DFT results

DFT-r2SCAN run on hexagonal MgRh6P4 (#187) finished: total magnetic moment per atom = 0.00 μB/atom
r2SCAN+rVV10 run on spinel MgSc2Te4 finished: total magnetic moment per atom = 0.00 μB/atom
DFT-r2SCAN run on CoNiSiP (Pmc21) finished: total magnetic moment per atom = 0.00 μB/atom
DFT-r2SCAN run on tetragonal RbNa2BN2 (#139) finished: total magnetic moment per atom = 0.00 μB/atom
DFT-r2SCAN run on trigonal K2Ta2WO9 (#157) finished: total magnetic moment per atom = 0.00 μB/atom
r2SCAN+rVV10 run on trigonal Li2SrO2 (#164) finished: total magnetic moment per atom = 0.00 μB/atom
r2SCAN+rVV10 run on orthorhombic KCaIBr2 (#63) finished: total magnetic moment per atom = 0.00 μB/atom
DFT-HSE06 run on orthorhombic K2BeZnP2 (#59) finished: total magnetic moment per atom = 0.00 μB/atom
DFT-HSE06 run on tetragonal HgCdSi2As4 (#82) finished: total magnetic moment per atom = 0.00 μB/atom
DFT-r2SCAN run on rhombohedral Rh4Ge3Te5 (#146) finished: total magnetic moment per atom = 0.00 μB/atom
DFT-PBEsol run on orthorhombic BaCdC4 (#69) finished: total magnetic moment per atom = 0.00 μB/atom
DFT-r2SCAN run on tetragonal K2AlHF4 (#123) finished: total magnetic moment per atom = 0.00 μB/atom